Computed values

Crystal  Symmetry  Case  Functional  Result
thallium(I) astatide  Fm3̄m, #225  -  HSE06  calculated band gap Eg 2.29 eV
Hf₁₃Mo₃N₁₆  P3m1, #156  -  r²SCAN  magnetic moment per atom 0.00 μB/atom
LaYO3  Cm  -  HSE06  mean atomic volume 15.3 Å3/atom
Ca₇Re₈O₃₂  P4̄, #81  -  r²SCAN  ρ 5.98 g/cm^3; energy relative to competing phases 12 meV per atom; cohesive energy per atom 5.83 eV per atom
Ti₈Co₁₇Al₇  Fm3̄m, #225  H in an interstitial position (Hᵢ)  r²SCAN  H–host binding energy for a single guest atom -0.15 eV; change in cell volume induced by one extra hydrogen atom 1.6 Å^3; change in total cell magnetisation on addition of one hydrogen atom -0.99 Bohr magnetons; loss of net moment upon insertion of a single hydrogen atom 0.99 Bohr magnetons
W₄Co₁₅  P6₃/m, #176  H in an interstitial position (Hᵢ)  r²SCAN  H–host binding energy for a single guest atom -0.08 eV; change in cell volume induced by one extra hydrogen atom 1.3 Å^3; change in total cell magnetisation on addition of one hydrogen atom 0.03 Bohr magnetons; loss of net moment upon insertion of a single hydrogen atom -0.03 Bohr magnetons
La2Be2O5  C2/c  -  r2SCAN+U ΔSCF, scaled to measurement  predicted lowest Ce³⁺ 4f → 5d excitation energy 3.58 eV
PbCu16In8B7Se31Cl  P1  compare: mixture  BEEF-vdW  BEEF-vdW formation energy -0.249 eV per atom; standard deviation σ_BEEF of the formation energy E_f 0.061 eV per atom; ensemble uncertainty of the reaction energy for formation from the competing phases 10 meV per atom; fraction of the ensemble in which it is lower in energy than the mixture of competing phases 0.00 %